## y-yttrium disilicate, oxygen interstitial (O_i), in the growth that favours it most
r2SCAN with HSE06 band edges results
formation energy with Fermi level in mid gap: 0.38 eV